Q: What does r2SCAN give for ScMgPt$_{2}$ (P4/mmm, #123)?
A: The formation enthalpy is -1.14 eV per atom.

Task: estimate the r2SCAN result for cobalt arsenide sulfide (CoAsS) (Pmn2$_{1}$, #31).
Answer: C$_{11}$ 261 GPa, C$_{12}$ 99.3 GPa, C$_{13}$ 45.3 GPa, C$_{22}$ 266 GPa, C$_{23}$ 55.7 GPa and C$_{33}$ 347 GPa

Task: estimate the r2SCAN result for Ce2Tc2Ge2C (C2/m).
Answer: Fermi-level DOS projected onto Ce 5d orbitals (per eV per Ce atom) 0.46, Fermi-level DOS projected onto Ce 4f orbitals (per eV per Ce atom) 1.17, Fermi-level DOS projected onto Tc 4d orbitals (per eV per Tc atom) 0.68, Fermi-level DOS projected onto Ge 4s orbitals (per eV per Ge atom) 0.019, Fermi-level DOS projected onto Ge 4p orbitals (per eV per Ge atom) 0.17 and Fermi-level DOS projected onto C 2p orbitals (per eV per C atom) 0.067

Q: What does HSE06 give for Pu7O12 (R-3)?
A: The calculated energy gap is 0.50 eV.

Q: What does r2SCAN + SOC give for Rb3LiCe2Se6 (C2/m)?
A: The valence-band spin splitting is 0.00 meV, the linear-in-k valence-band spin-splitting parameter is 0.00 eV Å, the spin splitting of the conduction band is 0.00 meV and the SOC-induced spin-splitting parameter α (conduction band) is 0.00 eV Å.

Task: estimate the r2SCAN result for RbCd(CO$_{3}$)F (P$\bar{6}$c2, #188).
Answer: O 2p electron count per atom (filled states) 4.9, centre of gravity of the occupied O 2p states with respect to the top of the valence band -2.93 eV, F 2p electron count per atom (filled states) 5.8 and centre of gravity of the occupied F 2p states with respect to the top of the valence band -2.42 eV

Q: What does r2SCAN give for Zn2Ta2O7 (C2/c)?
A: The mean Bader charge on zinc atoms is 1.40 e, the mean Bader charge on tantalum atoms is 2.94 e and the mean Bader charge on oxygen atoms is -1.24 e.

Task: estimate the r2SCAN result for SrRu$_{2}$As$_{2}$ (I4/mmm, #139).
Answer: shear modulus G 42.6 GPa, modulus of elasticity in tension 109 GPa, ν 0.28, crystal density 7.34 g/cm3, bulk modulus 73.3 GPa and universal elastic anisotropy (A$_{U}$) 1.8